Calculated properties

According to HSE06, a nearest-neighbor Al$_{\mathrm{Ga}}$–H$_{\mathrm{i}}$ pair in wurtzite GaN (P6$_3$mc) has a binding energy (positive if they attract) (Al_Ga(0) + H_i(+1) → Al_Ga–H_i(+1)) of 0.02 eV and a binding energy (positive if they attract) (Al_Ga(0) + H_i(-1) → Al_Ga–H_i(-1)) of 0.15 eV.